HSE06 run on tetragonal Au2Cu2Sn (space group P4/mbm), Sb atom occupying a Sn lattice site, on 1 of 6 sublattice sites finished: substitution energy = 0.34 eV
SCAN+rVV10 run on hexagonal Ir2Sn3Ti3 (space group P-62m), Zr atom occupying a Ti lattice site, on 1 of 9 sublattice sites (remark: doubtful: it includes the strain energy of another functional's geometry) finished: substitution energy = -0.09 eV
PBEsol run on cubic FeIrV6 (space group Pm-3), Mn atom occupying a Fe lattice site, on 1 of 4 sublattice sites finished: substitution energy = 0.15 eV
r2SCAN run on monoclinic Ag2O4SiZn (space group Pc), Se atom occupying a Zn lattice site, on 1 of 4 sublattice sites finished: substitution energy = 4.19 eV
PET-OMat-S (machine-learned potential) run on trigonal Fe2Si (space group P-3m1), Mo atom occupying a Si lattice site, on 1 of 12 sublattice sites finished: substitution energy = 1.55 eV
r2SCAN run on monoclinic AlB2Ga2P5 (space group Cm), Sn atom occupying a Ga lattice site (site 2 of 2), on 1 of 10 sublattice sites finished: substitution energy = 2.24 eV
r2SCAN run on AgGaSeTe (space group I212121), As substituting for Te, 1 in 8 finished: substitution energy = 1.07 eV
r2SCAN+D4 run on trigonal Cl2Cu3H6MgO6 (space group P-3m1), P atom occupying an O lattice site, on 1 of 18 sublattice sites (remark: doubtful: it includes the strain energy of another functional's geometry) finished: substitution energy = 4.68 eV
PBEsol run on cubic Mo3V (space group Fm-3m), Cr atom occupying a vanadium lattice site, on 1 of 8 sublattice sites finished: substitution energy = 0.57 eV
PBEsol run on monoclinic Rb2S3Si (space group C2/m), Sr atom occupying a Rb lattice site (5-fold site), on 1 of 12 sublattice sites finished: substitution energy = 0.21 eV
r2SCAN run on orthorhombic La2NiZn3 (space group Pmm2), Ga atom occupying a Zn lattice site (next to 1 Ni and 2 Zn), on 1 of 12 sublattice sites finished: substitution energy = -0.59 eV
PBEsol run on BaNb7O9 (space group P4/mmm), Cl substituting for O (site 1 of 4), 1 in 18 finished: substitution energy = 3.33 eV
PBEsol run on orthorhombic AlY4Zn3 (space group Pmmm), Zr atom occupying an Y lattice site (next to 2 Al and 6 Zn), on 1 of 16 sublattice sites finished: substitution energy = 0.38 eV
r2SCAN+SOC run on tetragonal C4NbZr4 (space group I4/m), Hf atom occupying a Zr lattice site, on 1 of 16 sublattice sites (remark: doubtful: it includes the strain energy of another functional's geometry) finished: substitution energy = -0.08 eV
r2SCAN+D3(BJ)-ATM+SOC run on monoclinic AuCuSe3Te (space group P2_1/m), Sb atom occupying a Te lattice site, on 1 of 4 sublattice sites (remark: doubtful: it includes the strain energy of another functional's geometry) finished: substitution energy = 0.64 eV
AM05 run on In3AlAs3Sb (space group Pmm2), P substituting for Sb, 1 in 4 (remark: doubtful: it includes the strain energy of another functional's geometry) finished: substitution energy = -0.48 eV
r2SCAN run on monoclinic ordered Mg0.25Zn0.75S (space group Cm), Hg atom occupying a Zn lattice site (site 1 of 3), on 1 of 12 sublattice sites finished: substitution energy = 1.63 eV
PET-OMat-S+D3(BJ) (machine-learned potential) run on monoclinic Sb6Se4Te5 (space group C2/m), Cl atom occupying a Se lattice site (3-fold site), on 1 of 12 sublattice sites finished: substitution energy = -0.71 eV
rVV10 run on orthorhombic HfSnTe4 (space group Cmc2_1), Bi atom occupying a Te lattice site (site 4 of 4), on 1 of 24 sublattice sites finished: substitution energy = 0.72 eV
r2SCAN run on B2 PdSc, Au atom occupying a Pd lattice site, on 1 of 16 sublattice sites finished: substitution energy = 0.13 eV
PBEsol run on tetragonal BNb4Si (space group P4/mcc), W atom occupying a Nb lattice site, on 1 of 16 sublattice sites (remark: doubtful: the cells may differ in a second way, such as a distortion that only some of them made, so their differences needn't come from the stated change) finished: substitution energy = 0.36 eV
LDA run on trigonal CoScZn (space group P31m), Ir atom occupying a Co lattice site (next to 6 Sc and 3 Zn), on 1 of 9 sublattice sites (remark: doubtful: it includes the strain energy of another functional's geometry) finished: substitution energy = -1.00 eV
r2SCAN run on cubic AsCu3S4 (space group P-43m), Si atom occupying a S lattice site, on 1 of 16 sublattice sites finished: substitution energy = 1.83 eV
PET-OMat-S (machine-learned potential) run on trigonal As3BIn2 (space group P3m1), Ga atom occupying an In lattice site (site 4 of 4), on 1 of 16 sublattice sites finished: substitution energy = -0.48 eV
PET-OMat-S (machine-learned potential) run on H2S2SeTh2, Te atom occupying a Se lattice site in a sheet, on 1 of 4 sublattice sites finished: substitution energy = 0.93 eV
r2SCAN+rVV10 run on wurtz-stannite Ag2CdS4Si, Pt atom occupying a Cd lattice site, on 1 of 4 sublattice sites (remark: doubtful: it includes the strain energy of another functional's geometry) finished: substitution energy = 2.62 eV
optPBE-vdW run on rhombohedral Au6Ba2MgSi (space group R-3m), In atom occupying an Au lattice site, on 1 of 18 sublattice sites (remark: doubtful: it includes the strain energy of another functional's geometry) finished: substitution energy = 0.65 eV
r2SCAN run on hexagonal N6Nb3Ta2V (space group P-6m2), Pb atom occupying a Nb lattice site (site 2 of 2), on 1 of 12 sublattice sites finished: substitution energy = 7.08 eV
rev-vdW-DF2 run on ZrTe3 (space group P21/m), S substituting for Te (site 1 of 3), 1 in 24 (remark: doubtful: it includes the strain energy of another functional's geometry) finished: substitution energy = -0.79 eV
r2SCAN+SOC run on rhombohedral Al3CoTa2 (space group R-3m), Hf atom occupying a Ta lattice site, on 1 of 8 sublattice sites finished: substitution energy = -0.09 eV
HSE06 run on stannite Cu2HgSnTe4, I atom occupying a Te lattice site, on 1 of 16 sublattice sites finished: substitution energy = 0.54 eV
r2SCAN+SOC run on cubic Al5S8Zn (space group F-43m), Cl atom occupying a S lattice site (next to 3 Al and 1 Zn), on 1 of 32 sublattice sites finished: substitution energy = 0.79 eV